Ga1 Ge2 Li1 Sr2 (Fmmm) / r²SCAN / E<sub>form</sub>: -0.58 eV atom⁻¹